Calculated properties

r2SCAN with semicore states gives an O atom (bonded to 1 In and 3 Zn at 1.96 to 2.13 Å) in non-crystalline In-Zn oxide of metal composition In:Zn = 1:3 (defect-free quenched configuration #1) (remark: such values missed their lab check; a learned potential made the glass) a quadrupole coupling C_Q of ¹⁷O of -3.49 MHz.

HSE06 on r2SCAN geometries predicts that an O atom (bonded to 1 Ga and 3 Zn at 1.88 to 2.11 Å) in non-crystalline In–Ga–Zn oxide with [In]:[Ga]:[Zn] = 2:1:1 (defect-free quenched configuration #7) (remark: such values missed their lab check; a learned potential made the glass) has a quadrupole coupling C_Q of ¹⁷O of 2.86 MHz.

r2SCAN gives an O atom (bonded to 4 Zn at 1.95 to 2.11 Å) in non-crystalline In-Zn oxide of metal composition In:Zn = 1:2 (defect-free quenched configuration #1) (remark: such values missed their lab check; a learned potential made the glass) a quadrupole coupling C_Q of ¹⁷O of 3.11 MHz and a field-gradient asymmetry η of 0.43.

r2SCAN gives an O atom (bonded to 1 In, 1 Ga and 1 Zn at 1.87 to 2.06 Å) in amorphous InGaZnO4 of low density (5.24 g/cm³) (defect-free, quenched sample 5) (remark: such values missed their lab check; a learned potential made the glass) a quadrupole coupling C_Q of ¹⁷O of 5.05 MHz and a field-gradient asymmetry η of 0.32.

LAK on r2SCAN geometries gives an O atom (bonded to 1 In and 2 Zn; 2.26 Å from the defect) at an O vacancy holding two H (charge +2; as one H on metal and a hydroxyl; the missing O was bonded to 4 In; nearest metals In at 1.9 Å, In at 2.2 Å, In at 2.3 Å, In at 2.3 Å and Zn at 3.5 Å) in non-crystalline In-Zn oxide of metal composition In:Zn = 1:1 (remark: such values missed their lab check; a learned potential made the glass) a quadrupole coupling C_Q of ¹⁷O of 3.52 MHz.

LAK on r2SCAN geometries gives an O atom (bonded to 1 In and 2 Ga; to 2 In and 2 Ga without the defect; 2.40 Å from the defect) at an O vacancy holding two H (charge +2; as one H on metal and a hydroxyl; the missing O was bonded to 1 In and 3 Ga; nearest metals Ga at 1.9 Å, Ga at 2.2 Å, Ga at 2.3 Å, In at 2.5 Å and Ga at 3.6 Å) in non-crystalline In-Ga oxide of metal composition In:Ga = 1:5 (remark: such values missed their lab check; a learned potential made the glass; the sign means little, as η is near 1) a quadrupole coupling C_Q of ¹⁷O of -3.03 MHz.

LAK on r2SCAN geometries gives an O atom (bonded to 2 Ga and 1 Zn; to 3 Ga and 1 Zn without the defect; 3.98 Å from the defect) at interstitial H (charge -1; as a hydroxyl; nearest metals Zn at 2.4 Å, Ga at 2.5 Å, Zn at 2.6 Å, Ga at 2.7 Å and Zn at 2.7 Å) in non-crystalline In–Ga–Zn oxide with [In]:[Ga]:[Zn] = 1:2:1 (remark: such values missed their lab check; a learned potential made the glass; it may ionize in a larger cell; metals trap two of the electrons, and in HSE06 such forms are almost never as stable as charge +1) a quadrupole coupling C_Q of ¹⁷O of 3.93 MHz.

LAK on r2SCAN geometries gives an O atom (bonded to 3 In and 1 Zn at 1.97 to 2.35 Å) in non-crystalline In–Ga–Zn oxide with [In]:[Ga]:[Zn] = 2:1:2 (defect-free quenched configuration #3) (remark: such values missed their lab check; a learned potential made the glass) a quadrupole coupling C_Q of ¹⁷O of 2.63 MHz.

r2SCAN predicts that an O atom (bonded to 4 Zn; 3.71 Å from the defect) at an O vacancy holding one H (charge +1; as H on metal; the missing O was bonded to 2 Ga and 2 Zn; nearest metals Ga at 1.9 Å, Zn at 2.1 Å, Zn at 2.5 Å, Ga at 3.0 Å and Zn at 3.1 Å) in non-crystalline In–Ga–Zn oxide with [In]:[Ga]:[Zn] = 1:3:6 (remark: such values missed their lab check; a learned potential made the glass) has a quadrupole coupling C_Q of ¹⁷O of 2.31 MHz and a field-gradient asymmetry η of 0.75.

HSE06 on r2SCAN geometries predicts that an O atom (bonded to 3 In and 1 Zn; to 2 In and 1 Zn without the defect; 3.43 Å from the defect) at an O vacancy (charge 0; the missing O was bonded to 4 In; nearest metals In at 1.8 Å, In at 2.2 Å, In at 2.3 Å, In at 2.5 Å and In at 3.7 Å) in non-crystalline In–Ga–Zn oxide with [In]:[Ga]:[Zn] = 5:1:3 (remark: such values missed their lab check; a learned potential made the glass) has a quadrupole coupling C_Q of ¹⁷O of 2.67 MHz.

HSE06 on r2SCAN geometries predicts that an O atom (bonded to 4 In at 2.09 to 2.28 Å) in amorphous In-Zn oxide (In:Zn = 5:1) (defect-free, quenched sample 2) (remark: such values missed their lab check; a learned potential made the glass; the sign means little, as η is near 1) has a quadrupole coupling C_Q of ¹⁷O of -3.11 MHz.

HSE06 on r2SCAN geometries predicts that an O atom (bonded to 2 Ga and 1 Zn; to 2 Ga and 2 Zn without the defect; 3.34 Å from the defect) at interstitial H (charge -1; as a hydroxyl; nearest metals Ga at 2.3 Å, Ga at 2.4 Å, Ga at 2.4 Å, Ga at 2.9 Å and Ga at 3.0 Å) in non-crystalline Ga-Zn oxide of metal composition Ga:Zn = 5:1 (remark: such values missed their lab check; a learned potential made the glass; metals trap two of the electrons, and in HSE06 such forms are almost never as stable as charge +1) has a quadrupole coupling C_Q of ¹⁷O of -5.53 MHz.